Computed values

According to G0W0 with spin-orbit coupling, MoTe6O6F30 [P-1] has a theoretical band gap Eg of 5.4 eV. According to r²SCAN, LiCa3NiO6 [R-3c] (remark: the magnetic order is undecided) has a largest atom-resolved magnetic moment of 0.15 μB, a Js of 0.10 T, an abs((N_↑ − N_↓)/(N_↑ + N_↓)) at EF of 100 % and a FM stabilisation energy against the most favourable competing order of 1 meV per magnetic atom. At the r²SCAN+U level, Gd15MgTi15SiO48 [P1] shows a shear modulus of 74 GPa and a Young's modulus of elasticity of 196 GPa. At the r²SCAN level, a Ba3Al12S20(100) slab [P21] shows a r2SCAN energy change on adsorption of NH3 without dissociation of -1.65 eV. At the r²SCAN+rVV10 level, Y2Pt2O7 [Fd-3m] shows a calculated density of 8.60 g/cm^3, a formation energy with respect to competing phases of -123 meV per atom and a cohesive energy (E_coh) of 5.98 eV per atom. According to r²SCAN+rVV10, Sr2ZrTiS6 [P21/c] has a calculated density of 3.78 g/cm^3, a formation energy with respect to competing phases of 26 meV per atom and a cohesive energy (E_coh) of 5.30 eV per atom. According to r²SCAN, a RbTl3Cr2V2Cl12(010) slab [Pm] has a surface energy per unit area of 0.1 J/m². At the r²SCAN level, Be3TaN3 [P-6m2] shows a calculated density of 7.51 g/cm^3, a formation energy with respect to competing phases of 39 meV per atom and a cohesive energy (E_coh) of 6.04 eV per atom. According to GGA-PBEsol, CeFe2P2 [I4/mmm] has a calculated density of 7.36 g/cm^3 and a D(EF) of 0.72 per eV per atom. According to r²SCAN, the (10-11) surface of ZrOsB [P-62m] has a surface energy per unit area of 3.0 J/m². At the r²SCAN level, the (100) surface of Ni2Cu2Zn3Sn [P-4m2] shows a r2SCAN energy change on adsorption of H2 without dissociation of -0.33 eV. According to PBE0, tetragonal BaC2 has a theoretical band gap Eg of 3.6 eV. According to r²SCAN, Ba3(O2)4 [C2/m] has a formation energy of -1.7 eV per atom. According to r²SCAN, an AcAl2(001) slab [Imma] has a surface energy per unit area of 1.0 J/m². At the r²SCAN level, Co3Ni2Pt [C2] shows a shear modulus of 88 GPa and a Young's modulus of elasticity of 233 GPa. At the r²SCAN level, BaY2Hf4Se12 [C2/m] shows an average volume per atom of 30 Å³ per atom.